r2SCAN run on Cu3Sn (Pm-3m) finished: calculated band gap with spin-orbit coupling = 0.00 eV; vs experiment: Cu3Sn (phase not stated): band gap 0 eV (a metal, no gap)